Calculated properties

Calculations on HgZnSeTe in P3m1 with Stillinger-Weber (force field) yield an elastic stiffness constant C44 of 18.53 GPa, a νH of 0.339, a longitudinal wave speed cL in a polycrystal of 3.349 km s⁻¹, a polycrystalline shear wave velocity of 1.653 km s⁻¹ and a Debye characteristic temperature from elastic data of 181.9 K.

With GGA-PBEsol, we obtain for Ni₉ZnBi₂ in P4/mmm (on the lattice of Ni9ZnSb2) a calculated Eg of 0.0 eV.

Calculations on CsAlTe₂ in Immm with r²SCAN yield an orientationally averaged effective hole mass (harmonic average) of 0.814 m_0.

With HSE, we obtain for CoNi₄Pd₃ in Cmmm a DOS within ~0.2 eV of EF of 0.298 states/eV per atom, a spin polarization ratio near the Fermi energy of -35.69 % and a maximum spin magnetic moment on a single atom of 2.406 μ_B.

Calculations on LaGa₂Si₂ in P-3m1 (on the lattice of LaAl2Si2) with GGA-PBEsol yield a calculated Eg of 0.0 eV.

Calculations on MgScZn in P4/nmm with r²SCAN yield a formation energy of -0.2 eV per atom.

With vdW-DF3-opt1, we obtain for TcPt3O6 in Cmmm (+1.5% biaxial strain in the (010) plane) a DOS within ~0.2 eV of EF of 0.437 states/eV per atom, a strain energy of 5.008 meV per atom and a direction-averaged in-plane stress σip (positive for tension) of 5.115 GPa.

Calculations on IrRuNiSi₃ in Pm with HSE yield an atomic volume of 13 A^3/atom.

With BEEF-vdW, we obtain for Bi₃SbSe₂Te₄ in Pm a calculated minimum direct band gap of 0.400 eV.

With r²SCAN, we obtain for Ba₂HfSe₄ in P2₁/m (+2.25% shear strain between [100] and [010]) a CBM effective mass of 0.66 m_0.

With GGA-PBEsol, we obtain for TaTiNbW4Cr in R-3m (R-3m order with 0% unlike pairs) a formation energy of 0.0 eV per atom.

With MACE-MPA-0+D3(BJ) (machine-learned potential), we obtain for CdHgZn4Te6 in P3m1 a B0 of 48 GPa.

With PET-OMAD-S+D3(BJ) (machine-learned potential), we obtain for AsI2 in P-1 a G_VRH of 11.21 GPa, a Young's modulus E in the Hill approximation of 28.23 GPa and a νH of 0.259.

With GGA-PBEsol, we obtain for CoPd₅ in Cmmm (at 2.5 GPa) an atomic volume of 14 A^3/atom.

Calculations on HgAs₂ in Pna2₁ with GGA-PBEsol (remark: without LO-TO splitting) yield a top zone-centre optical mode of 258 1/cm.

With HSE, we obtain for Ta₈Sb in I4/mmm an atomic volume of 18 A^3/atom.

Calculations on CoNi₃ in I4/mmm with PET-OMat-S (machine-learned potential) yield a B0 of 192 GPa.

Calculations on FeAlSn in I4mm (+0.75% biaxial strain in the (001) plane) with PBEsol+DMFT yield a max. long-lived d moment (PM state) of 0.888 μ_B, a largest instantaneous d-shell magnetic moment of 1.837 μ_B and an effective mass enhancement of 2.908.

With GGA-PBEsol, we obtain for Y₂FeC in Immm a d_max from Fe to its first coordination shell of 1.816 angstrom.

Calculations on ScCuOS in R-3m with r²SCAN yield a CBM effective mass of 1.33 m_0.

With BEEF-vdW, we obtain for In4BiS3 in I4/mmm (at 1.5 GPa) a DOS within ~0.2 eV of EF of 0.365 states/eV per atom.

Calculations on InBi in P-6m2 (-2% uniaxial strain along [0001]) with r²SCAN+D3(BJ) (remark: doubtful: the k-mesh, or the interpolation on it, may be too coarse) yield a DOS within ~0.2 eV of EF of 0.516 states/eV per atom, a strain energy of 0.065 meV per atom and a uniaxial tensile stress (negative in compression) of -0.637 GPa.

With GGA-PBEsol, we obtain for Fe₃AlN₄ in R3m (+2.4% biaxial strain in the (0001) plane, other dimensions held) an average nearest-neighbor distance of 1.839 angstrom, a shortest Al–neighbor distance in the first coordination shell of 1.862 angstrom and a d_max from Al to its first coordination shell of 1.988 angstrom.

Calculations on C₆H₂₈N₆S₆Sn₂ in P-1 with DD-r²SCANH yield a calculated Eg of 5.2 eV.